DFT results

Calculations on an O vacancy near the interface between monoclinic HfO₂(001) and amorphous SiO₂, HfO₂ on top (depth 5.9 Å into m-HfO₂ measured from interface 1, 3 Hf neighbours) with r2SCAN (remark: one site in one model; the same calculation in HSE06 missed its lab check) yield a (+2/+1) charge transition level above the VBM of monoclinic HfO₂ of 2.80 eV, a (+1/0) charge transition level above the VBM of monoclinic HfO₂ of 3.33 eV and a (0/-1) charge transition level above the VBM of monoclinic HfO₂ of 4.57 eV.